With B2GP-PLYP-D3(BJ)//ωB97X-D3(BJ), we obtain for the gas-phase dissociation Si(CF3)F → Si(CF3) + F (remark: not checked against measurements) a 0 K bond dissociation energy of 6.20 eV.

Calculations on the Σ13 (31-40)[0001] symmetric tilt grain boundary in hcp Os with r²SCAN + Landauer transport (remark: this method missed its lab check; may not be converged) yield a RA product of 1.11 fΩ m², a mean electron reflectance of 56.2 % and a conductance per area from the Landauer formula of 0.5052 ×10¹⁵ S/m².

Calculations on substitutional La on the Si site (LaSi) in β-silicon nitride [P63/m] (orientationally averaged, 1×10²⁰ cm⁻³ defects in the -1 charge state, La displaced on relaxation into an interstitial–vacancy-like pair, without phonon–carrier scattering) with PBEsol (partly with r²SCAN force constants) + T-matrix and Boltzmann transport (remark: the same calculation in r2SCAN missed its lab check on dopants that give free carriers; the defect's scattering is probably a little low; this method makes the pure crystal's conductivity far too high) yield a κ_lat at 300 K with the defect modeled as a pure force-constant perturbation of 61.4 W m⁻¹ K⁻¹.

With B2GP-PLYP-D3(BJ)//ωB97X-D3(BJ), we obtain for the gas-phase dissociative ionization e⁻ + FeCp(CO) → Fe(CO)⁺ + Cp + 2 e⁻ (remark: not checked against measurements; spin-contaminated) a 0 K thermochemical limit for the reaction of 10.24 eV.

Calculations on N_O in amorphous Ga-Zn oxide (Ga:Zn = 5:1) (O site, originally CN = 3 with r(O–Ga) = 1.84, 1.86 Å and r(O–Zn) = 2.03 Å) with DD-PBE0 (remark: a learned potential made the glass; not checked against measurements, and a related check on crystals missed; one site in one model) yield a transition level ε(+/-) measured down from the CBM of 2.30 eV and a transition level ε(+/-) measured from the VBM of 2.65 eV.

Calculations on e + MnS → Mn+ + S- + e (ion-pair production, gas phase) with r²SCAN-D4//ωB97X-D3(BJ) (remark: not checked against measurements) yield a 0 K thermochemical limit for the reaction of 8.60 eV.

With r²SCAN, we obtain for an O atom (bonded to 3 In at 2.09 to 2.12 Å) in amorphous indium gallium zinc oxide with an atomic ratio of In:Ga:Zn = 2:1:1 (quenched, defect-free, sample ID 3) (remark: such values missed their lab check; a learned potential made the glass) an oxygen-17 quadrupolar coupling C_Q of 4.53 MHz and a quadrupole asymmetry parameter η of 0.15.

Calculations on the reaction Hf(NMe2)4 → C8H23HfN4* + H* (by C-H scission; Hf(NMe2)4 = tetrakis(dimethylamido)hafnium) at a full inhibitor layer of butanal (bound by butanal → C4H7O* + ½ H2; 4.0 per nm²), less one molecule per cell, on bare W(110) surface (at a gas pressure of 10 Pa, in a 1.48 nm² simulation cell) with transition-state theory on optB88-vdW//r²SCAN+rVV10 (remark: not checked against measurements; assumes that the H is carried off; with estimated vibrations) yield a log10 of the net rate per site in s⁻¹ at 150 °C, ignoring competing reactions of -0.9, a log10 of the net rate per site in s⁻¹ at 250 °C, ignoring competing reactions of -2.0 and a log10 of the net rate per site in s⁻¹ at 350 °C, ignoring competing reactions of -2.7.